Calculated properties

Within r2SCAN, rhenium replacing gallium in α-GaN (charge +4) (remark: such values missed their lab check) is found to have a mean N 1s BE shift vs. defect-free bulk in the initial-state approximation (3 atoms 1.8 Å from the defect centre, lower-valued of 2 groups at this distance) of 3.19 eV, an initial-state ΔEB(N 1s) w.r.t. perfect crystal (one atom at r = 1.8 Å from defect center, higher-valued of 2 site types at this r) of 3.31 eV and an initial-state chemical shift of the nitrogen 1s binding energy for one atom 3.2 Å from the centre of the defect, referenced to the perfect lattice of 1.64 eV.